r²SCAN run on Al2B3P5 (space group Imm2) finished: compression modulus = 124 GPa
GGA-PBEsol run on Ba2AlGa3Se8 (barium aluminum gallium selenide) (space group Pm) finished: effective mass of electrons = 0.39 m₀
GGA-PBEsol run on La3Zn2Ga intermetallic (space group P4/mmm) finished: resistivity–mean free path product in the basal plane = 11.82 10⁻¹⁶ Ω m², product of resistivity and electron mean free path along the c direction = 14.47 10⁻¹⁶ Ω m², Poisson's ratio νH in the Hill approximation = 0.291, longitudinal sound velocity vl (polycrystalline) = 3.607 km s⁻¹, transverse sound velocity vt of the polycrystalline aggregate = 1.959 km s⁻¹, ΘD (elastic) = 221.9 K
optB88-vdW run on Cd3ZnS2Te2 (space group Pmm2) (remark: without LO-TO splitting) finished: top zone-centre optical mode = 261 1/cm
mBEEF run on CsSnO6I (space group P312) finished: effective mass of electrons = 0.59 m₀
GGA-PBEsol run on Pb3Si4Ge7 (space group R3m) finished: lowest ω_opt(Γ) (< 0 if imaginary) = 21.52 1/cm
LDA (VWN) run on SrMg7O8 (strontium magnesium oxide) (space group P3m1) finished: calculated minimum direct band gap = 3.012 eV
WC run on Hf2TiSe3Te3 (space group P3m1) finished: calculated band gap = 0.00 eV
GGA-PBEsol run on TiNbCuAl5 intermetallic (space group P4/mmm) finished: N(E) within ~0.2 eV of EF = 0.736 states/eV per atom, VRH shear modulus G = 74.37 GPa, Hill-averaged Young's modulus = 186.0 GPa, single-crystal elastic constant C11 = 194.5 GPa, single-crystal elastic constant C12 = 122.5 GPa, single-crystal elastic constant C13 = 68.26 GPa
LDA run on CaAuO2 (space group C2/m), on the lattice of SrAuO2 finished: calculated band gap = 1.50 eV
GGA-PBEsol run on KCsMg2As2 (potassium cesium magnesium arsenide) (space group P4mm) (remark: doubtful) finished: total (electronic + ionic) dielectric constant = 12.2
LAK run on Rb2TeO4 (space group I4/mmm) (remark: doubtful: it includes the strain energy of another functional's geometry) finished: ΔHf = -1.60 eV atom⁻¹